First-principles data

We ran r2SCAN+rVV10 on the etch step *GaCl2 + Cl2(g) → *GaCl2-Cl + Cl (on 1 P), where Cl is shared with Ga (Cl2 splitting its Cl-Cl bond; once the site has reacted with 2 Cl2) on clean (110) facet of GaP (simulation box with 1.25 nm² in-plane area) and found that its dipole change Δμ per cell along the outward surface normal (adsorbed-product state minus starting surface) is 0.00 e Å. When a N-for-Te substitution in zinc-blende ZnTe (charge -1, Td symmetry, local vibrational mode: the 2nd highest of 2, mostly of atoms other than the defect's N) is calculated with RPBE at r2SCAN's lattice, the harmonic vibrational frequency (64-site supercell, single k-point) is 229 cm-1. When the gas-phase silylation NbH3Cp2 + SiH4 → NbH3(SiH3)Cp + CpH is calculated with ωB97X-D3(BJ), the interatomic distance R(Nb-Si) of the newly created bond in the first product is 2.50 Å, the Mayer bond order of the new Nb-Si bond in the first product is 0.96, the net atomic charge of Nb in the first product by Hirshfeld partitioning is 0.50 e, the d(H–C) of the new bond in the second product is 1.11 Å and the MBO of the newly formed H–C bond in product 2 is 0.92. When H loss from adsorbed CH3OH to give CH2OH* and H* on Ru(0001) after preadsorption of 1.3 C5H5 per nm² (slab area 1.59 × 10⁻¹⁴ cm² per cell) is calculated with r2SCAN+rVV10//rev-vdW-DF2 (remark: not checked against measurements), the energy change of the surface reaction, each species adsorbed on its own is -0.35 eV.